Mo in Im-3m, under [110] uniaxial compressive stress
functional: r²SCAN
Mo–Mo distance for the most elongated neighbor pair under 10% compressive strain: 3.268 Å
Mo–Mo distance for the most elongated neighbor pair under 11% compressive strain: 3.294 Å
Mo–Mo distance for the most elongated neighbor pair under 12% compressive strain: 3.326 Å
Mo–Mo distance for the most elongated neighbor pair under 13% compressive strain: 3.361 Å
Mo–Mo distance for the most elongated neighbor pair under 14% compressive strain: 3.413 Å